DFT results

Task: estimate the AMSET (on r²SCAN's bands) result for Ga₂Nd₄O₉ (P2₁/c, no. 14).
Answer: electron mobility (μe) in the PD 37.7 cm2/V·s and hole mobility in the photodiode 1.4 cm2/V·s

Task: estimate the r2SCAN meta-GGA result for B₅C₁₀N₅Na (Cm, no. 8).
Answer: elastic shear modulus 96 GPa and modulus of elasticity 231 GPa

Q: What does DFT (PBEsol) give for Nb₅Ta₂Zr (I4/mmm, no. 139)?
A: The calculated band gap is 0.00 eV.

Q: What does r2SCAN meta-GGA give for BiGaO₄ (Cmmm, no. 65)?
A: The volumetric mass density is 8.07 g/cc, the formation energy ΔEcp relative to the most competing phases is 80 meV/atom, the E_coh is 4.10 eV atom⁻¹ and the total DOS at the Fermi energy is 0.01 per eV per atom.

Task: estimate the r2SCAN meta-GGA result for a (101̄1)-oriented AlCaCu₂ surface (R3̄m, no. 166).
Answer: surface energy γ 0.98 J/m²

Experimentally, NiF2 (P42/mnm) has a bulk modulus of 119 GPa.
Task: estimate the r2SCAN meta-GGA result for PdF2-type NiF2 (Pa-3).
Answer: incompressibility 142 GPa

Task: estimate the r2SCAN meta-GGA result for Mo₃NO₃ (P6₃/m, no. 176).
Answer: formation energy from the elements -1.36 eV atom⁻¹

Task: estimate the r²SCAN, of the electrons alone, at long wavelengths result for HfSiOTe3 (Cmmm).
Answer: n_max − n_min 0.218 and index of refraction 2.956

Q: What does r²SCAN+D4 give for Ge6S7 (Cmcm)?
A: The calculated Kane parameter Ep for the transition across the lowest direct bandgap is 1.76 eV.

Q: What does r2SCAN meta-GGA give for a (101̄2)-oriented C₂MoTi surface (P6₃/mmc, no. 194)?
A: The surface energy γ is 2.91 J/m².

Q: What does HSE06 hybrid DFT give for BBe₂₂CuSe₂₄ (P4̄2m, no. 111)?
A: The mean atomic volume is 17.1 Å³ per atom.

Task: estimate the r²SCAN's bands fitted to HSE06's (with spin-orbit coupling) result for S₂Sb (C2/m, no. 12).
Answer: band gap used in the calculation (HSE06 with spin-orbit coupling) 1.69 eV

Q: What does a fit to the RPA's screening (on r²SCAN's bands) give for Hg₂Se₄Sn (I4̄, no. 82)?
A: The screening parameter is 1.18 Å⁻¹.

Task: estimate the Boltzmann equation in r²SCAN result for NdBiTeO6 (P212121) (temperature: 300).
Answer: isotropic average of the lattice thermal conductivity at 300 K at the r2SCAN level 1.84 W/(m K), lowest principal lattice thermal conductivity at 300 K from the phonon Boltzmann equation with r2SCAN force constants 1.78 W/(m K), κL,max/κL,min at 300 K (r2SCAN, BTE) 1.06, mean fractional phonon linewidth ⟨Γ/ω⟩ at T = 300 K from r²SCAN 2.5 % and Wigner coherence term as a fraction of the total lattice thermal conductivity at 300 K (r2SCAN, Boltzmann transport) 20.65 %

Task: estimate the r²SCAN+U result for TlTiVO5 (P212121).
Answer: total magnetic moment per atom 0.00 μB/atom

Q: What does r²SCANh give for C₆Ca₂N₆O₆Sn (R3̄, no. 148)?
A: The mean atomic volume is 11.5 Å³ per atom.

Task: estimate the PBEsol, with HSE06's band energies result for ZnBe3Se4 (P-43m).
Answer: percentage of hole resistivity due to acoustic phonon scattering (rounded to the nearest 5%) 15 %, momentum relaxation time τm for holes 46 fs, μh (best axis, full matrix elements) 120 cm2/V·s, absolute value of the Seebeck coefficient S at p = 10¹⁸ cm⁻³ (p-type, same model) 450 μV K⁻¹, m*_DOS,h (HSE06 bands) 1.04 m₀ and weighted hole mobility μ(m*_DOS/me)^(3/2) 130 cm2/V·s

Q: What does DD-r²SCANH with spin-orbit coupling give for CsIO₃ (cesium iodate) (R3m, no. 160)?
A: The DD-r²SCANH direct–fundamental gap difference Eg,dir − Eg is 0.00 eV.

Q: What does an optimally tuned hybrid (PBE-based) give for AgO₂Sc (R3̄m, no. 166)?
A: The tuned amount of Fock exchange in the short range is 39.4 % and the Wannier function spread (tuning orbital) is 0.70 Å².

Task: estimate the HSE06 hybrid DFT result for MgZr4N6 (C2/m).
Answer: calculated lowest direct bandgap 1.75 eV, calculated Eg (with SOC) 1.63 eV, volumetric mass density 5.60 g/cc and formation energy ΔEcp relative to the most competing phases 23 meV/atom

Q: What does r2SCAN meta-GGA give for the (101) surface of L10 MnIr (P4/mmm)?
A: The surface energy γ is 2.39 J/m².

Q: What does HSE06 hybrid DFT give for Al₂CdSb₄Sn (I4̄, no. 82)?
A: The calculated band gap is 0.72 eV.

Q: What does r²SCAN+rVV10, from the optical spectrum give for Ge₄LaO₁₂Sr₃ (Im3̄m, no. 229)?
A: The Drude plasma frequency is 3.43 eV.

In experiments on Cu2O (Pn-3m), the band gap is 2.1 eV (cuprite).
Q: What does r2SCAN meta-GGA give for cuprite cuprous oxide?
A: The calculated band gap is 0.79 eV.

As measured, SiS2 (Ibam) has a cohesive energy of 4.21 eV per atom (heats of formation). As measured, SiS2 (orthorhombic, Ibam) has a density of 2.04 g/cm³.
Task: estimate the r2SCAN meta-GGA result for SiS₂ (silicon disulfide) (I4̄2d, no. 122).
Answer: volumetric mass density 1.15 g/cc, formation energy ΔEcp relative to the most competing phases 20 meV/atom and E_coh 4.27 eV atom⁻¹

Q: What does r²SCAN+DMFT at 600 K with no U on the anions and a fixed double counting, paramagnetic, from the conductivity under 0.5 eV give for TiNbO4 (I41md) (double counting: fixed, bands: r2scan, kelvin: 600, wavelength: 5000)?
A: The DMFT plasma frequency from the optical conductivity below 0.5 eV is 3.18 eV.

Task: estimate the phonons at Γ and the response to a field (r²SCAN) result for BiCuOSe (bismuth copper oxyselenide) (P4/nmm, no. 129).
Answer: DC dielectric constant specified in the AMSET settings 103.7 and effective energy of the polar optical phonons 27 meV

Q: What does r2SCAN meta-GGA give for Al₄FeV (P4/mmm, no. 123)?
A: The formation energy from the elements is -0.23 eV atom⁻¹.

Q: What does r2SCAN meta-GGA give for RuSi₄V₁₁ (I4̄2m, no. 121)?
A: The formation energy from the elements is -0.58 eV atom⁻¹.

Task: estimate the r²SCAN+U result for CsTaW6SbO24(NO2) (P1).
Answer: mean atomic volume 15.3 Å³ per atom

Experiment gives MgF2 (P42/mnm) a band gap of 12.0 eV.
Task: estimate the HSE06 hybrid DFT result for sellaite (magnesium fluoride).
Answer: calculated band gap 9.54 eV

Task: estimate the r2SCAN meta-GGA result for Zr4Ni4GaGe2P (I-42m).
Answer: calculated band gap 0.78 eV